First-principles data

| compound | space group | case | functional | remark | result |
|---|---|---|---|---|---|
| CaRuAsF (100) surface | P4/nmm | slab thickness = 4.0 Å | PBEsol+DMFT | - | long-time d-shell moment in the paramagnet (maximum over sites) 0.186 μ_B; maximum equal-time d-shell moment 1.465 μ_B |
| Ni₂AuZn | P4/mmm | - | PBEsol+DMFT | - | long-time d-shell moment in the paramagnet (maximum over sites) 0.244 μ_B; maximum equal-time d-shell moment 0.975 μ_B; quasiparticle mass renormalization 2.012 |
| Co₃PtPd₂ (100) surface | C2/m | slab thickness = 10.9 Å | PBEsol+DMFT | - | long-time d-shell moment in the paramagnet (maximum over sites) 1.845 μ_B; maximum equal-time d-shell moment 1.964 μ_B |
| Ti₂Mn₂Rh₂GaAl | P4̄m2 | neutral titanium vacancy (site 1 of 2), simulation box of 32 atoms | PBEsol+DMFT | - | long-time d-shell moment in the paramagnet (maximum over sites) 3.336 μ_B; maximum equal-time d-shell moment 3.528 μ_B |
| Zr₆FeSi₂ | P31m | neutral silicon vacancy, simulation box of 27 atoms | PBEsol+DMFT | - | long-time d-shell moment in the paramagnet (maximum over sites) 0.232 μ_B; maximum equal-time d-shell moment 1.775 μ_B |
| MnCo₂ (010) surface | Cmcm | slab thickness = 6.3 Å | PBEsol+DMFT | - | long-time d-shell moment in the paramagnet (maximum over sites) 1.457 μ_B; maximum equal-time d-shell moment 2.522 μ_B; quasiparticle mass renormalization 2.199 |
| Mn5Al8 | R3m | Zn substituting for Al (next to 8 Al and 3 Mn), 1 in 16 | PBEsol+DMFT | - | long-time d-shell moment in the paramagnet (maximum over sites) 1.154 μ_B; maximum equal-time d-shell moment 2.252 μ_B |
| BiFeAl₂O₆ | R3 | - | PBEsol+DMFT | not the ground state | long-time d-shell moment in the paramagnet (maximum over sites) 4.755 μ_B; maximum equal-time d-shell moment 4.777 μ_B |
| Co₂Pt₂NiAl | P4mm | - | PBEsol+DMFT | - | long-time d-shell moment in the paramagnet (maximum over sites) 1.390 μ_B; maximum equal-time d-shell moment 1.824 μ_B; quasiparticle mass renormalization 2.496 |
| Cu2Sb-type manganese aluminum germanide | - | silicon incorporated on the manganese sublattice, 12.5% Si-doped | PBEsol+DMFT | - | long-time d-shell moment in the paramagnet (maximum over sites) 1.629 μ_B; maximum equal-time d-shell moment 2.394 μ_B |
| TiMn₂Sb | Fm3̄m | bismuth incorporated on the antimony sublattice, 1 out of 8 | PBEsol+DMFT | - | long-time d-shell moment in the paramagnet (maximum over sites) 0.514 μ_B; maximum equal-time d-shell moment 1.969 μ_B |
| AlB2-type chromium diboride | - | - | PBEsol+DMFT | - | long-time d-shell moment in the paramagnet (maximum over sites) 1.045 μ_B; maximum equal-time d-shell moment 2.144 μ_B |
| Mg₁₅Mn | P6̄m2 | neutral magnesium vacancy (site 2 of 5), simulation box of 48 atoms | PBEsol+DMFT | - | long-time d-shell moment in the paramagnet (maximum over sites) 3.268 μ_B; maximum equal-time d-shell moment 3.389 μ_B |
| Ni2SiO4 | Fd-3m | Pd substituting for Ni, 1 in 8 | PBEsol+DMFT | - | long-time d-shell moment in the paramagnet (maximum over sites) 1.884 μ_B; maximum equal-time d-shell moment 1.914 μ_B |
| La₂RhCo₃As₄ | C222 | platinum incorporated on the cobalt sublattice (5-fold site), 1 out of 9 | PBEsol+DMFT | - | long-time d-shell moment in the paramagnet (maximum over sites) 0.661 μ_B; maximum equal-time d-shell moment 1.532 μ_B |
| LiTaCoAl | F4̄3m | neutral tantalum on the lithium site, simulation box of 32 atoms | PBEsol+DMFT | - | long-time d-shell moment in the paramagnet (maximum over sites) 0.100 μ_B; maximum equal-time d-shell moment 1.328 μ_B |